Within HSE06, Y2HfN2S2 (I4/mmm) (at the lattice parameters of La2HfN2S2) is found to have a computed bandgap energy of 1.88 eV.
Within PBEsol+DMFT, the Co-Cu-Al compound Co2CuAl4 (R-3m) is found to have a largest screened d-shell local moment in the paramagnetic phase of 0.081 μB, a largest equal-time local magnetic moment of any d shell of 1.297 μB and a quasiparticle mass renormalization of 1.222.
Within HSE06+D3(BJ), TlGaSTe (P3m1) (+3% biaxial strain in the (0001) plane, other dimensions held) is found to have a density of states within about 0.2 eV of the Fermi energy of 0.041 states/eV per atom.
the Fe-Ni compound Fe2Ni7 (P-62m) was studied in EAM (force field), where its bulk modulus K equals 202 GPa.
In experiments on Au (Fm-3m), the refractive index is 0.179 (fcc, at 1000 nm). Within MVS, gold (Fm-3m) is found to have a 589 nm reflectivity of 93.02 %, a 589 nm refractive index of 0.208, an extinction coefficient at 589 nm of 3.236, a 193 nm refractive index of 1.362 and an extinction coefficient at 193 nm of 1.200.
Within PBEsol+DMFT, Cr2Se2ClI (Pmm2) (+3% isotropic strain within the (001) plane) is found to have a largest screened d-shell local moment in the paramagnetic phase of 3.305 μB and a largest equal-time local magnetic moment of any d shell of 3.502 μB.
Within HISS+SOC, the vanadium platinum germanide VPtGe (P21/m) is found to have a density of states within about 0.2 eV of the Fermi energy of 0.296 states/eV per atom.
Sc2Fe4SiGeC2 (Amm2) was studied in AM05 (remark: doubtful: the average over energy may be far from the value at the Fermi level itself, and can even change the other way), where its density of states within about 0.2 eV of the Fermi energy equals 0.920 states/eV per atom.